DFT results

r2SCAN+rVV10 gives a freestanding HfO2 membrane with (010) faces and 4 cation layers, derived from the antipolar orthorhombic Pbca polymorph (indices defined for lattice constants 10.0, 5.2, 5.0 Å, nothing adsorbed) (remark: not checked against measurements; it may have no barrier to the lower form; only metastable) a surface energy γ (mean of both faces) of 2.18 J/m2, an E − E(bulk monoclinic P21/c) of 880.9 meV per cation, an excess energy over the most stable geometry identified for the same slab of 15 meV per cation and an abs(E_vac(top face) − E_vac(bottom face)) of 0.00 eV.

r2SCAN+rVV10 gives a free-standing (110) slab of monoclinic (P21/c) ZrO2 with 6 cation layers (bare surfaces) (remark: not checked against measurements) a surface energy γ (mean of both faces) of 1.70 J/m2, an E − E(bulk monoclinic P21/c) of 680.4 meV per cation and an abs(E_vac(top face) − E_vac(bottom face)) of 0.00 eV.

RPBE//rev-vdW-DF2 gives the (110) surface of ZrAl3 (space group I4/mmm) (outer planes as cut: Al2Zr2/Al4/Al2Zr2/Al4 at depths of 0.0/1.4/2.8/4.3 Å, axes: 4.0 × 4.0 × 17.3 Å) (remark: not checked against measurements) a surface energy γ (at mid-range chemical potentials) of 1.85 J/m2.

PBEsol on r2SCAN+rVV10 geometries gives a freestanding (111)-oriented brookite (Pbca) TiO2 film 5 cation layers thick (indices defined for lattice constants 9.2, 5.4, 5.1 Å, nothing adsorbed) (remark: not checked against measurements) a surface energy γ (mean of both faces) of 0.89 J/m2 and an abs(E_vac(top face) − E_vac(bottom face)) of 0.00 eV.

LDA on r2SCAN+rVV10 geometries predicts that a free-standing (100) film of 6 cation layers cut from body-centred tetragonal (P42/mnm) GaN (indices defined for lattice constants 5.5, 5.5, 3.2 Å, nothing adsorbed) (remark: not checked against measurements) has a surface energy γ (mean of both faces) of 1.33 J/m2, an energy referenced to the bulk hexagonal wurtzite (P63mc) crystal of 365.7 meV per cation, an energy of the crystal that it was cut from relative to the bulk wurtzite (P63mc) phase of 124.9 meV per cation and an abs(E_vac(top face) − E_vac(bottom face)) of 0.00 eV.

r2SCAN+rVV10 predicts that a free-standing Hf0.5Zr0.5O2 slab (parent phase: polar orthorhombic Pca21, orientation: (010), cation layers: 5) (polarization along the c axis, alternating Hf/Zr layers, bare surfaces) (remark: not checked against measurements) has a surface energy γ (mean of both faces) of 2.31 J/m2, an E − E(bulk monoclinic P21/c) of 804.0 meV per cation, a parent bulk phase energy with the monoclinic (P21/c) bulk set to zero of 38.7 meV per cation and an abs(E_vac(top face) − E_vac(bottom face)) of 0.32 eV.

LDA on r2SCAN+rVV10 geometries gives the 4-cation-layer rutile (P42/mnm) SnO2(110) slab in vacuum (bare surfaces) (remark: not checked against measurements) a surface energy γ (mean of both faces) of 1.35 J/m2, a total energy minus that of the bulk rutile (P42/mnm) phase of 451.4 meV per cation and an abs(E_vac(top face) − E_vac(bottom face)) of 0.00 eV.

r2SCAN+rVV10//rev-vdW-DF2 predicts that cubic Mo3Al(1 1 0) surface (space group #223) (outer planes as cut: Mo2/Mo2/Mo2/Al2 at depths of 0.0/0.9/1.8/2.6 Å) (remark: not checked against measurements) has a surface energy γ (at mid-range chemical potentials) of 3.93 J/m2.

PBEsol predicts that cubic RuAl(2 0 1) surface (space group #221) (unreconstructed, vicinal to Al-ended (100), lowest-energy edge termination in PBEsol at midway chemical potentials, whose least coordinated atom is Al with 6 neighbours, with 0.5 more Al atoms per period than the crystal and its terraces would have) (remark: not checked against measurements) has a surface energy γ (chemical potentials midway between the pure elements' limits) of 2.02 J/m2.

r2SCAN+rVV10 predicts that a (-201)-oriented freestanding β-Ga2O3 (C2/m) film 6 cation layers thick (planes indexed in a 12.2 × 3.0 × 5.8 Å lattice, (2×1) surface mesh, loading of 2 HF/45 Å² on each face) (remark: not checked against measurements) has a surface energy γ (mean of both faces, relative to the crystal and free HF at 0 K) of -0.06 J/m2, an energy relative to the bulk β (C2/m) phase and free HF at 0 K of -14.6 meV per cation and an E_ads per HF on the clean slab (negative if exothermic) of -1.894 eV.

one-shot HSE06 on r2SCAN+rVV10 orbitals and geometries gives a free-standing (11-20) film of 16 cation layers cut from wurtzite (P63mc) AlN (bare) (remark: not checked against measurements) a surface energy γ (mean of both faces) of 2.45 J/m2 and an energy referenced to the bulk hexagonal wurtzite (P63mc) crystal of 255.3 meV per cation.

PBEsol on r2SCAN+rVV10 geometries predicts that a free-standing (0001) film of 6 cation layers cut from wurtzite (P63mc) ZnO (2×2 cell, with 2 × (F⁻ added on the positive face and H⁺ added on the negative face) per 36 Å² cell) (remark: not checked against measurements) has a surface energy γ (mean of both faces, relative to the crystal and free HF at 0 K) of 0.33 J/m2 and a 0 K formation energy E_form relative to wurtzite bulk (P63mc) and HF(g) of 61.1 meV per cation.

rev-vdW-DF2 predicts that hexagonal WAl5(10-12) surface (space group #182) (outer planes as cut: AlW/Al2/Al2/Al2 at depths of 0.0/0.5/1.0/1.5 Å) (remark: not checked against measurements) has a surface energy γ (at mid-range chemical potentials) of 2.19 J/m2, a surface energy γ (Al-poor limit) of 2.17 J/m2 and a surface energy γ (Al-rich limit) of 2.20 J/m2.

LDA on rescaled PBEsol geometries predicts that cubic Ir(3 3 5) surface (space group #225) (non-reconstructed, misoriented from the (111) plane) (remark: not checked against measurements) has a surface energy γ of 3.21 J/m2.

HSE06 on r2SCAN+rVV10 geometries predicts that a free-standing (11-20) film of 4 cation layers cut from hexagonal (P-3m1) La2O3 (indices defined for lattice constants 3.9, 3.9, 6.1 Å, nothing adsorbed) (remark: not checked against measurements) has a surface energy γ (mean of both faces) of 1.02 J/m2, an energy relative to the bulk hexagonal (P-3m1) phase of 658.8 meV per cation and an abs(E_vac(top face) − E_vac(bottom face)) of 0.00 eV.

LDA on rescaled PBEsol geometries predicts that the crystal surface cut parallel to the (4 3 -1) plane of cubic NiAl (space group #221) (non-reconstructed, misoriented from the (110) plane) (remark: not checked against measurements) has a surface energy γ of 2.11 J/m2.